Computed values

Task: estimate the r2SCAN+rVV10 result for polar orthorhombic (Pca21) Hf0.5Zr0.5O2 with Sc on 6.25% of the cation sites and compensating vacancies on 1.56% of the O sites (clamped to the polar phase's (111) plane at +1% biaxial strain, in its own lowest orientation, one quasi-random Hf15Zr15Sc2O63 cell) (remark: not checked against measurements).
Answer: energy above the polar Pca2_1 film 0.0 meV per formula unit

Q: What does ωB97M-V/C-PCM//B3LYP-D4 give for Si–N bond cleavage in SiF₃-N(SiH₃)₂ (silicon nitride cluster model) via acid hydrolysis with aqueous H₃O⁺ (with 3 extra explicit water molecules and 1 M etchant, via an associative route) (remark: this method missed its lab check; ωB97M-V's Si-N barriers are far below those from measured etch rates)?
A: The activation free energy at 25 °C (largest rise from the reactants or any earlier minimum) is 87.1 kJ/mol and the log10 of the pseudo-first-order Eyring rate constant per bond in s⁻¹ at 25 °C and 1 mol/L etchant is -2.5.

Task: estimate the r2SCAN with semicore states result for an O atom (bonded to 2 Ga and 1 Zn at 1.84 to 1.99 Å) in amorphous In-Ga-Zn oxide (In:Ga:Zn = 1:2:1) (defect-free, quenched sample 1) (remark: such values missed their lab check; a learned potential made the glass).
Answer: ¹⁷O NMR quadrupolar coupling parameter C_Q 5.18 MHz

Task: estimate the r2SCAN+rVV10 result for an isolated slab with 8 metal-atom layers built from bulk P42/nmc ZrO₂ in the (100) orientation (indices for (a, b, c) = (3.6, 3.6, 5.2) Å, substitutional NH on O sites, 1 per 37 Å² on each side) (remark: not checked against measurements; it may have no barrier to the lower form; only metastable).
Answer: surface stress component parallel to the 5.20 Å lattice vector (positive = tensile) 1.39 N/m, tension-positive surface stress at right angles to the cell's 5.20 Å side 6.58 N/m and abs. shear surface stress (along the 5.20 Å cell axis) 0.19 N/m

Task: estimate the PBEsol on r2SCAN geometries result for Y substituting for Rh at the (111) coherent twin boundary in cubic Rh (space group Fm3̄m) (remark: not checked against measurements).
Answer: ΔE_seg (site adjacent to the fault plane, nearest position, negative = segregation favored) -0.058 eV and segregation energy at the lowest-energy site near the fault (negative = bound) -0.127 eV

Task: estimate the HSE06 on r2SCAN geometries result for an O atom (bonded to 2 Ga and 1 Zn at 1.82 to 1.95 Å) in amorphous In-Ga-Zn-O (In:Ga:Zn = 2:2:1) (pristine, quenched model 5) (remark: such values missed their lab check; a learned potential made the glass).
Answer: ¹⁷O NMR quadrupolar coupling parameter C_Q 5.73 MHz

Task: estimate the r2SCAN meta-GGA result for interstitial Al in rutile MgF2 (space group P42/mnm).
Answer: closest aluminum–fluorine distance, charge state +3 1.73 Å and closest aluminum–fluorine distance, charge state +1 1.81 Å

Task: estimate the RPBE ΔSCF on r2SCAN+rVV10 geometries result for a C atom (in C8H13Pt; bonded to H, 2 C and Pt) of reacted Pt(MeCp)Me3 (split into C8H13Pt (on W) and CH3 (on W)) on adsorbate-free W(110) (adsorbed at a surface density of 0.88 × 10¹⁴ per cm²) (remark: not checked against measurements; other products may be lower).
Answer: core-level C 1s binding-energy shift (relative to C bonded to H, 2 C and Pt in gaseous Pt(MeCp)Me3, 1.42, 1.43 and 2.33 Å from its heavy neighbours, after adding the adsorbate-free surface's work function) -0.90 eV

Q: What does HSE06 on r2SCAN geometries give for one K atom inserted into a silicon-rich a-SiN:H network containing 13% hydrogen (defect charge +1, EF at mid-gap, mean over cells (lowest-energy site in each)) (remark: not checked against measurements; the glass is a bond-switching model)?
A: The incorporation energy relative to an isolated K atom is -2.01 eV.

Q: What does HSE06-D3(BJ)//r2SCAN+rVV10 give for the reaction NH2* → NH* + H* (decomposition of an adsorbed fragment; the group's H moves to a surface C atom that is two bonds from its site) at two neighbouring top atoms (C-NH2 and bare C) on otherwise H-covered (0001̄) surface of 4H-SiC (cell cross-section 0.98 nm² parallel to the surface) (remark: not checked against measurements)?
A: The E_rxn is -0.35 eV.

Q: What does r2SCAN+rVV10 give for one Ne atom in amorphous carbon-doped silicon oxide (SiCOH) with a methyl/Si molar ratio of unity (represented by Si₂₂C₂₂O₃₃H₆₆) (energetically preferred site in one glass model, centered 2.6 Å from the nearest atom of the unperturbed network, closest approach Ne–H at 2.62 Å, guest at rest) (remark: the glass is a bond-switching model)?
A: The net atomic charge on Ne (Bader) is -0.02 e, the displacement of the most displaced atom of the amorphous host is 0.06 Å and the glass strain energy is 0.00 eV.

Task: estimate the HSE06 hybrid DFT result for interstitial Ru in rutile TiO2 (space group P42/mnm) (with the pure elements as reservoirs) (remark: a lower state may be missing; a hybrid suits this metal reservoir poorly; not checked against measurements).
Answer: energy of formation for net charge +1 with the electron chemical potential at the VBM -0.17 eV